formula  symmetry  system  functional  remark  result
reaction N$_2$O* → N$_2$* + O* on Ru(0001) precovered with 1.3 DMBD per nm²  -  1.59 nm² cell, dmbd: 2,3-dimethylbutadiene  RPBE//rev-vdW-DF2  the clean surface's value is doubtful; the clean surface's cell may differ in width  ΔE$_{TS}$ relative to the clean surface (gas-phase reference for both) 0.05 eV
fluorinated ($\bar{1}$11) facet of m-HfO$_2$ (θ_F = 18.3 nm⁻²)  -  N atom (bonded to 2 C and Sn, and to Hf of the surface; one of 2 alike) of intact adsorbed Sn(NMe2)4, at a coverage of 0.76/nm²  PBEsol ΔSCF on r2SCAN+rVV10 geometries  not checked against measurements; the surface is metastable, as it has a lower form; a bond of the surface opens  ΔE$_B$(N 1s) vs. gas-phase Sn[N(CH3)2]4 (N bonded to 2 C and Sn) 2.55 eV
Mg_6 supported on non-terminated Si(100) with a p(2×2) buckled-dimer structure  -  lowest total energy among the structures sampled, no cluster-surface reaction  rev-vdW-DF2  the same calculation in r2SCAN+rVV10 missed its lab check; may include a change of the surface itself; an atom lies within the surface; a cluster fell apart in this method  energy per atom to break the cluster up completely into isolated adatoms on the surface 0.05 eV; energy cost of splitting off one atom as an isolated adatom 0.17 eV; formation energy per atom with respect to bulk metal -0.37 eV; cluster binding energy per atom with respect to atoms in vacuum (> 0 if bound) 1.74 eV; energy cost of dividing into two surface-bound clusters with 4 and 2 atoms 0.38 eV; energy cost of dividing into two surface-bound clusters with 3 and 3 atoms 0.78 eV
zircon-type ZrSiO$_4$  -  Be$_{\mathrm{Si}}$ defect, μ$_i$ = μ$_i$(pure element) for every species  r2SCAN with HSE06 band edges  not checked against measurements  formation energy for E$_F$ in the middle of the band gap 2.78 eV; favoured charge state with the Fermi energy at the middle of the band gap -2 e
SiH$_3$CH$_3$* → CH$_3$* + SiH$_3$* step on Si-terminated CoSi$_2$(111) already holding 6.3 CH$_2$CHCH$_2$* per nm²  -  slab cell with a surface area of 1.12 nm²  optB88-vdW//rev-vdW-DF2  the same calculation in rev-vdW-DF2 missed its lab check on clean surfaces' barriers; the surface itself rearranges; the barrier may be too high, as the path starts above the reactants' lowest state; a structure isn't fully relaxed; the layer rearranges into a higher form than its reference, and a lower one may exist; the search may have missed a lower arrangement of the layer; the barrier may be too low, as DFT didn't follow the whole path  activation barrier relative to the adsorbed reactant 3.31 eV
ZrB2  P6/mmm  dissolved Pd, rich limits set by the pure elements or spontaneous vacancies, ignoring other compounds  RPBE on r2SCAN geometries  the same calculation in r2SCAN missed its lab check; may not be converged with the cell's size; this route is in doubt  Q (V_Zr mechanism, equilibrium, Zr-rich, from the most stable site) 11.50 eV; equilibrium activation energy Q for diffusion via Zr vacancies in the B-rich limit, measured from its lowest-energy site 6.12 eV
AlN (aluminum nitride)  -  Ta$_{\mathrm{Al}}$ defect, total spin moment of 0 μB in the +2 charge state and 1 μB in the +1 charge state  DD-r2SCAN  from an extrapolated curve; such barriers missed their lab check, and real ones can be far lower  classical barrier for electron capture at charge state +2 (configuration-coordinate diagram) 1.47 eV
elementary step CF$_3$C(O)$_2$CHC(CF$_3$)O* + O* → CF$_3$C(O)$_2$CC(CF$_3$)O* + OH* on Ir(100)  -  -  optB88-vdW//rev-vdW-DF2  not checked against measurements  surface reaction energy ΔE, each adsorbate in its own cell -0.16 eV
gaseous Mo(CO)2(PMe3)  -  name: dicarbonyl(trimethylphosphine)molybdenum  G0W0@ωB97X-D3(BJ)//ωB97X-D3(BJ)  not checked against measurements  binding energy of occupied level 7, counted from the highest, with levels of like energy grouped 13.5 eV; binding energy of occupied level 8, counted from the highest, with levels of like energy grouped 13.8 eV; binding energy of occupied level 9, counted from the highest, with levels of like energy grouped 14.3 eV; binding energy of occupied level 10, counted from the highest, with levels of like energy grouped 14.3 eV; binding energy of occupied level 11, counted from the highest, with levels of like energy grouped 15.0 eV; binding energy of occupied level 12, counted from the highest, with levels of like energy grouped 15.4 eV
aqueous species Rh(C$_5$H$_7$O$_2$)(H$_2$O)$_4$²⁺  -  octahedral, singlet, ligand bound by 2 carbonyl O; ligand, in any protonation state: acetylacetonate  B3LYP-D4/C-PCM with no outer waters  -  highest harmonic frequency 3776 1/cm
β-Ga2O3 (C2/m) with Nb on 1.67% of the Ga sites (6.3×10²⁰ cm⁻³)  -  periodic array of neutral dopants, site beside 6 O, at the undoped r2SCAN lattice, site symmetry m, no spin-orbit coupling  TASK on r2SCAN geometries  not checked against measurements; dopant states pin the Fermi level, so the carrier count is an estimate  Nb-projected weight of the conduction-band edge 1.3 %; energy of the minority-spin conduction band edge relative to the majority-spin edge 0.008 eV
the reaction Zr(C2H4)Cp2Cl* → ZrCp2Cl* + C2H4* on Al-terminated D023-ZrAl3(110)  -  -  rev-vdW-DF2  a lower path, on which other bonds change too, may exist; the barrier may be far too high, as the path may not begin at the reactant's lowest pose  r(Zr···C) of the scissile bond in the transition structure 3.23 Å; magnitude of the TS imaginary frequency with the slab atoms held fixed 30 1/cm; transition-state net Bader charge of the adsorbate -1.20 e; ΔZPE‡ (forward) -0.04 eV
Sr adatom on a free-standing 1H-MoSe$_2$ monolayer with two neighbouring V_Se2 column vacancies, top and bottom Se missing in each  -  -  RPBE on r2SCAN+rVV10 geometries  the same calculation in r2SCAN+rVV10 missed its lab check  binding energy at the most stable site, relative to the free atom (positive = bound) 2.90 eV; saddle-point energy for passing through, measured from the free-atom limit -1.72 eV; ΔE$_{min}$ (ref. adatom on pristine sheet) -2.49 eV; energy at the top of the pass-through path measured from the adatom state on the pristine monolayer -1.31 eV
α-quartz SiO2  P3221  S on O's site next to Sn on Si's site, net spin 1 μB at charge +3 and 0 μB at charge +2, in a metastable form at charge +2  HISS  it has rearranged away from the named sites; one charge is never the lowest (negative U); an unsure charge correction; such values missed their lab check  vertical emission energy for recombination of a conduction band electron with the defect in charge state +3 5.18 eV; vertical absorption energy for exciting an electron from the defect at charge +2 to the conduction band 8.38 eV; vertical emission energy for radiative hole capture at charge state +2 0.59 eV; vertical absorption energy for exciting a valence band electron to the defect at charge +3 3.80 eV
As vacancy near the interface of In$_{0.5}$Ga$_{0.5}$As strained in-plane to the InP(001) lattice  -  0.8 Å into In$_{0.5}$Ga$_{0.5}$As from interface no. 1, site having 1 Ga and 3 In atoms as bonding partners  HISS  one site in one model; shallow levels aren't counted  stable charge from the valence band maximum to the conduction band minimum of In$_{0.5}$Ga$_{0.5}$As 1 e
Mo (molybdenum)  Im$\bar{3}$m  free-standing (111) slab, 1.18 nm thick,, slab of 13 atomic layers, ordered N adlayer (5.8 atoms/nm²) on the top surface, 300 K, transport along [10$\bar{1}$], projected onto atomic spheres  r²SCAN  -  relative contribution of atomic layer 12 from the top to the ballistic conductance 6.3 %; relative contribution of atomic layer 13 from the top to the ballistic conductance 9.7 %